B atom adsorbed on the Rh(111) surface | RPBE//rev-vdW-DF2 (remark: the same calculation in rev-vdW-DF2 missed its lab check) | formation energy w.r.t. BH₃(g) + H₂(g) -0.96 eV
Co(0001) with adsorbed CH₂CHCH₂O | r²SCAN+rVV10//rev-vdW-DF2 (remark: the same calculation in rev-vdW-DF2 missed its lab check) | formation energy relative to CH₄(g), H₂O(g) and H₂(g) 2.45 eV
CH₂CH₂CH₂CHCHCH ring adsorbed on Cu(111) | rev-vdW-DF2 (remark: this method missed its lab check) | formation energy w.r.t. CH₄(g) + H₂(g) 5.36 eV
CH₂CCHC* on O-precovered Ir(111), 3.9 O nm⁻², 1.03 nm² cell | rev-vdW-DF2 (remark: this method missed its lab check on clean surfaces) | formation energy w.r.t. CH₄(g) + H₂(g) 4.11 eV | change in adsorption energy relative to the clean surface (positive = weaker binding) 0.55 eV
an interstitial N2 molecule in amorphous InGaZnO4 of low density (5.53 g/cm³), at a site beside a void where it rests at charge 0 as an N2 molecule, with N bonded to no metal, and N bonded to no metal, Fermi level at the conduction band minimum, against N2 gas | DFT-r2SCAN (remark: a learned potential made the glass; not checked against measurements; without dispersion; one site in one model) | E_f (q = 0) 0.01 eV
Ta(N(CH3)2)2N adsorbed on N-terminated ε-TaN(10-11) | rev-vdW-DF2 (remark: this method missed its lab check) | E_form using solid Ta and CH₄, NH₃ and H₂ gases as references -0.82 eV
Mo(111) with adsorbed MoH | RPBE//rev-vdW-DF2 (remark: the same calculation in rev-vdW-DF2 missed its lab check) | formation energy from bulk Mo and gaseous H₂ -0.38 eV
CH2OH adsorbed on Ni/Si-terminated NiSi(111) | r²SCAN+rVV10//rev-vdW-DF2 (remark: the same calculation in rev-vdW-DF2 missed its lab check) | formation energy relative to CH₄(g), H₂O(g) and H₂(g) 0.50 eV
CH2C(O)CHC(CH)O adsorbed on Ru(10-11) | r²SCAN+rVV10//rev-vdW-DF2 (remark: the same calculation in rev-vdW-DF2 missed its lab check) | formation energy relative to CH₄(g), H₂O(g) and H₂(g) 4.46 eV
amorphous indium zinc oxide (In:Zn = 2:1 in atomic ratio) with interstitial oxygen, at a site where it rests at charge 0 as a peroxide ion, with O bonded to Zn at 2.03 Å, In at 2.18 Å, Zn at 2.44 Å, and O bonded to Zn at 2.09 Å, In at 2.28 Å, In at 2.56 Å, Fermi level at the conduction band minimum, against ½O2 | DD-PBE0 (remark: a learned potential made the glass; not checked against measurements, and a related check on crystals missed; a single hole may be bound too weakly; one site in one model) | E_f (q = -1) 0.46 eV
Ti(N(CH3)2)2Cl adsorbed on Si-terminated C49-TiSi2(021) (axes a < c < b) | RPBE//rev-vdW-DF2 (remark: the same calculation in rev-vdW-DF2 missed its lab check) | formation energy E_f with respect to solid titanium and gaseous CH₄, NH₃, HCl and H₂ 2.06 eV
a-HfO₂/a-InGaZn₄O₇ interface with a nearby oxygen vacancy, 1.0 Å into the amorphous HfO2 from interface 1, at a site bonded to 2 Hf + 1 Zn, Fermi level at the VBM of amorphous InGaZn4O7, against O2 molecules | HISS (remark: one site in one model; a charge may be bound only by the small cell; not checked against measurements) | E_f (q = +1) 2.50 eV
SiClN(C(CH3)(NCH3))(CH3) adsorbed on Sc/Si-terminated ScSi(010) (axes c < a < b) | rev-vdW-DF2 (remark: this method missed its lab check; the program warned about an electronic state; some starts fell apart, so it may be short-lived) | E_form relative to CH₄, NH₃, SiH₄, HCl and H₂ gases 1.02 eV
W(CH3NCH2)(N(CH3)2) adsorbed on Si-terminated tetragonal WSi2(112) | rev-vdW-DF2 (remark: this method missed its lab check) | E_form using solid W and CH₄, NH₃ and H₂ gases as references 2.26 eV
Si-terminated TiSi(210) (lattice constants b < c < a) with adsorbed SiH₂N(CH₃)₂ | RPBE//rev-vdW-DF2 (remark: the same calculation in rev-vdW-DF2 missed its lab check) | E_f (vs. CH₄(g), NH₃(g), SiH₄(g), H₂(g)) 1.61 eV
atomic H adsorbed on Mo/Si-terminated tetragonal MoSi2(110) | RPBE//rev-vdW-DF2 (remark: the same calculation in rev-vdW-DF2 missed its lab check) | reaction energy of formation from gaseous H₂ -0.09 eV
intact N₂ molecule in the interstitial space of amorphous In–Ga–Zn oxide (In/Ga/Zn = 2/3/1), at a site beside a void where it rests at charge 0 as an N2 molecule, with N bonded to no metal, and N bonded to no metal, Fermi level at the conduction band minimum, against N2 gas | DFT-HSE06 (remark: a learned potential made the glass; not checked against measurements; without dispersion; one site in one model; includes a lasting rearrangement of the glass) | E_f (q = 0) 1.39 eV
amorphous indium zinc oxide (In:Zn = 1:1 in atomic ratio) with interstitial oxygen, at a site where it rests at charge 0 as a peroxide ion, with O bonded to Zn at 2.04 Å, In at 2.19 Å, In at 2.21 Å, and O bonded to Zn at 2.16 Å, In at 2.23 Å, Fermi level at the conduction band minimum, against ½O2 | DFT-r2SCAN (remark: a learned potential made the glass; not checked against measurements, and a related check on crystals missed; a single hole may be bound too weakly; one site in one model) | E_f (q = -1) 0.12 eV
Ni(111) with adsorbed SiH | optB88-vdW//rev-vdW-DF2 (remark: the same calculation in rev-vdW-DF2 missed its lab check) | formation energy w.r.t. SiH₄(g) + H₂(g) -1.12 eV
SiH2I adsorbed on Si-terminated Mo3Si(110) | r²SCAN+rVV10//rev-vdW-DF2 (remark: the same calculation in rev-vdW-DF2 missed its lab check; some starts fell apart, so it may be short-lived) | formation energy relative to SiH₄(g), HI(g) and H₂(g) -1.99 eV
one Cl atom replacing one O atom in amorphous In-Ga oxide (In:Ga atomic ratio 1:1), at an O site originally bonded to Ga at 2.02 Å, In at 2.09 Å, In at 2.17 Å, In at 2.33 Å, Fermi level at the conduction band minimum, against ½Cl2 and ½O2 | DD-PBE0 (remark: a learned potential made the glass; not checked against measurements; one site in one model; the ion has left its site, so it's more like an interstitial near a neutral vacancy) | E_f (q = -1) 2.30 eV
one Cl atom replacing one O atom in amorphous In-Ga oxide (In:Ga atomic ratio 1:5), at an O site originally bonded to Ga at 1.84 Å, Ga at 1.84 Å, Ga at 1.92 Å, Fermi level at the conduction band minimum, against ½Cl2 and ½O2 | DFT-HSE06 (remark: a learned potential made the glass; not checked against measurements; one site in one model; includes a lasting rearrangement of the glass) | E_f (q = +1) 2.92 eV | E_f (q = -1) 2.80 eV
substitutional fluorine impurity (F_O) in amorphous In-Ga-Zn-O of composition In:Ga:Zn = 1:1:2, at an O site originally bonded to Zn at 1.97 Å, In at 2.12 Å, In at 2.17 Å, In at 2.30 Å, Fermi level at the conduction band minimum, against ½F2 and ½O2 | HISS (remark: a learned potential made the glass; not checked against measurements; one site in one model) | E_f (q = +1) -0.14 eV
AlHI adsorbed on the Al/Co-terminated CoAl(110) surface | rev-vdW-DF2 (remark: this method missed its lab check; some starts fell apart, so it may be short-lived) | formation energy from bulk Al and gaseous HI -3.15 eV
interstitial fluorine in amorphous In₂O₃, at a site where it rests at charge -1 as a fluoride ion, with F bonded to In at 2.29 Å, In at 2.31 Å, In at 2.35 Å, Fermi level at the conduction band minimum, against ½F2 | DD-PBE0 (remark: a learned potential made the glass; not checked against measurements; one site in one model) | E_f (q = -1) -3.14 eV
CHCHCHCHCH adsorbed at the Si-terminated (011) face of MnP-structured RhSi, with axes b < a < c | RPBE//rev-vdW-DF2 (remark: the same calculation in rev-vdW-DF2 missed its lab check) | formation energy w.r.t. CH₄(g) + H₂(g) 7.24 eV
one added water molecule (whole or as two hydroxyls) in amorphous Ga-Zn oxide (Ga:Zn = 5:1), at a site beside a void where it rests at charge 0 as two hydroxyls, with O bonded to Ga at 1.93 Å, Ga at 2.10 Å, and O bonded to Ga at 1.90 Å, Ga at 1.97 Å, Fermi level at the conduction band minimum, against water vapour | DFT-HSE06 (remark: a learned potential made the glass; not checked against measurements, and a related check on crystals missed; without dispersion; one site in one model) | E_f (q = 0) 0.19 eV
Sc(CH3NCH2)(N(CH3)2) adsorbed on Al/Sc-terminated Al3Sc(111) | RPBE//rev-vdW-DF2 (remark: the same calculation in rev-vdW-DF2 missed its lab check) | E_form using solid Sc and CH₄, NH₃ and H₂ gases as references 3.69 eV
cyclo-CCCH₂CCCHCHCH adsorption structure on IrAl(110) with Al/Ir surface termination | optB88-vdW//rev-vdW-DF2 (remark: the same calculation in rev-vdW-DF2 missed its lab check) | formation energy w.r.t. CH₄(g) + H₂(g) 9.85 eV
F on O's site in amorphous In-Ga oxide (In:Ga = 2:1), at an O site originally bonded to Ga at 1.85 Å, In at 2.17 Å, In at 2.18 Å, Ga at 2.23 Å, Fermi level at the conduction band minimum, against ½F2 and ½O2 | DD-PBE0 (remark: a learned potential made the glass; not checked against measurements; one site in one model) | E_f (q = +1) -0.42 eV | E_f (q = -1) 0.68 eV
an O vacancy near the interface of Hf0.5Zr0.5O2/SiO2 on Si(001), 0.9 Å into the amorphous Hf0.5Zr0.5O2 from interface 3, the second interface of SiO2 with Hf0.5Zr0.5O2, at a site bonded to 1 Si + 2 Zr, Fermi level at the VBM of Si, against O2 molecules | HISS (remark: one site in one model; includes a wider rearrangement of the stack; not converged with the cell's size; a lower structure may be missing; not checked against measurements) | E_f (q = +2) 4.65 eV
self-trapped holes (peroxide, charge state +2) in amorphous In-Ga-O (In:Ga = 3:1), on atoms within a few Å of an O site at the top of the valence band, originally bonded to Ga at 1.90 Å, In at 2.13 Å, In at 2.18 Å, Fermi level at the conduction band minimum, against the perfect film | HISS (remark: a learned potential made the glass; not checked against measurements, and a related check on crystals missed; one site in one model; includes a lasting rearrangement of the glass) | E_f (q = +2) 2.97 eV